Task: estimate the DFT-HSE06 result for an interstitial Ru atom (Ru_i) in monoclinic HfO2 (most stable geometry for each charge state) (remark: the supercell may bias an open shell's anisotropy; not checked against measurements).
Answer: change in charged-state formation energy at EF = VBM, q = +1, hydrostatic ΔV/V = -1.5% 170 meV, change in charged-state formation energy at EF = VBM, q = +1, hydrostatic ΔV/V = +1.5% -174 meV, change in defect formation energy at -2% biaxial strain in the (001) plane for charge state +1, with the Fermi level at the VBM 337 meV, change in defect formation energy at +2% biaxial strain in the (001) plane for charge state +1, with the Fermi level at the VBM -320 meV, ΔE^f (q = +1, EF = Ev, σ ∥ [100], ε = -1%) 71 meV and ΔE^f (q = +1, EF = Ev, σ ∥ [100], ε = +1%) -72 meV

Q: What does DFT-PBEsol give for an interstitial Cu atom (Cu_i) in cubic AlAs (lowest-energy structure on the migration pathway) (remark: not checked against measurements)?
A: The relaxation volume in charge state +1 with the Fermi level at the valence band maximum is 5.4 Å³ and the relaxation volume in charge state +1 with the Fermi level at the conduction band minimum is 1.7 Å³.

Task: estimate the ωB97X-D3(BJ) result for gaseous In(O)Me⁻ (doublet, anion of: methyloxoindium).
Answer: ZPE 0.973 eV, smallest harmonic wavenumber 69 cm-1 and highest harmonic frequency 3121 cm-1

Task: estimate the optB88-vdW//r2SCAN+rVV10 result for the reaction RuO4 → RuO3* + O* at a full inhibitor layer of 1-hexyne (bound by BuCCH → C6H9* + ½ H2; 6.1 per nm²) on bare Cu(111) surface (surface cell area 1.48 nm²) (remark: not checked against measurements; from a constrained structure, not a true saddle; the inhibitors move aside, over an unknown barrier; the top may be a constrained point on the way into the layer).
Answer: ETS relative to the separated reactants 0.32 eV and shift of the transition-state energy by the inhibitor, inhibited less uninhibited surface, each at its best site 2.22 eV

Task: estimate the r2SCAN+rVV10//rev-vdW-DF2 result for MoO2Br2* dissociation to MoO2Br* and Br* on the Mo/N termination of β-Mo2N(001) (remark: the same calculation in rev-vdW-DF2 missed its lab check; it probably has a faster way to split).
Answer: transition-state energy relative to the adsorbed reactant 0.18 eV and transition-state level on the energy profile, with the gas-phase reactant as zero -5.95 eV

Q: What does PBE0-D3(BJ)//ωB97X-D3(BJ) give for the electron-induced fragmentation of gas-phase SbBr into Br⁺, a neutral antimony atom and 2 outgoing electrons (remark: not checked against measurements)?
A: The thermodynamic threshold energy at 0 K is 14.46 eV.

Q: What does CCSD(T)//ωB97X-D3(BJ) give for the gas-phase dissociative ionization e⁻ + GaHMe → GaH⁺ + CH3 + 2 e⁻ (remark: not checked against measurements)?
A: The thermodynamic threshold energy at 0 K is 9.91 eV.

Task: estimate the r2SCAN+rVV10 result for the reaction Si-H + HCl → Si-Cl + H2 of one molecule with one Si-H bond in non-crystalline SiC hydrogenated to 42 at.% H (cell formula Si40C44H60) (at one 1.49 Å bond picked for a low transition state, with the attacked Si bonded to 1 H and 3 C, and the leaving H to 1 Si, with the molecule beside it, before it reacts) (remark: the glass is a bond-switching model).
Answer: Bader charge on the attacked Si atom 2.72 e, q_Bader(leaving H) -0.66 e, Bader charge on the Cl atom of the molecule -0.40 e and AIM charge on the hydrogen atom being transferred 0.34 e